- triclinic C12H9BrN2O2S (space group P-1, No. 2): HSE06 computed minimum direct band gap 3.52 eV, computed SOC-corrected band gap 3.40 eV
- orthorhombic LiScNpS4 (space group Imma, No. 74): HSE06 computed minimum direct band gap 2.69 eV
- triclinic C15H13Br4NO4 (space group P-1, No. 2): r²SCAN+rVV10 computed minimum direct band gap 2.60 eV
- trigonal Cs3Li2PbF9 (space group P-3m1, No. 164): HSE06 computed minimum direct band gap 4.55 eV, computed SOC-corrected band gap 4.49 eV, computed direct band gap with SOC 4.49 eV